(001) TaNb7Mn16Sn8 surface [I4mm] / r2SCAN / surface energy: 1.4 J/m2
Y7Si3 [P63mc] / r2SCAN / energy of formation: -0.6 eV/atom
Ni5O4(AsO4)2 [C2] / r2SCAN+U / volume: 11 Å³/atom
GdCrO4 zircon / r2SCAN+U / shear modulus: 46 GPa / Young's modulus: 124 GPa
LaMnNiSi2 [P4/nmm] / r2SCAN / volume: 17 Å³/atom
rocksalt SrSe / r2SCAN / density: 4.48 g/cm³ / cohesive energy: 4.54 eV/atom; vs expt.: density = 4.54 g/cm³, cohesive energy = 776 kJ/mol, or 4.02 eV per atom (heats of formation)
Cr2Ru2O11 [R32] / r2SCAN+U+rVV10 / net moment: 0.0 μB/atom
Sc2TiMnRh2 [P-3m1] / PBEsol / shear modulus: 72 GPa / Young's modulus: 187 GPa
Ag3RuCl6 [P63/m] / r2SCAN+rVV10 / volume: 21 Å³/atom
Ag5S3 [I4/m] / r2SCAN+rVV10 / net moment: 0.0 μB/atom
(100) orthorhombic Ni2Si surface, non-spin-polarized / r2SCAN / work function: 4.8 eV; vs expt.: Ni2Si (Pnma): work function = 4.94 eV
DyZr3N2 [Imm2] / r2SCAN / energy of formation: -1.3 eV/atom
SrZr2As3 [P-3m1] / r2SCAN / net moment: 0.0 μB/atom
Cu3SiTe [R-3m] / r2SCAN+rVV10 / density: 6.84 g/cm³ / energy above competing phases: 287 meV/atom / cohesive energy: 3.75 eV/atom / states at Fermi level: 0.23 per eV per atom
K8SrCaW4ReO20(AsO4) [P1], non-spin-polarized / HSE06 / energy of formation: -2.2 eV/atom
TaO [Pm-3m] / r2SCAN+rVV10 / density: 13.26 g/cm³ / cohesive energy: 7.80 eV/atom / states at Fermi level: 0.266 per eV per atom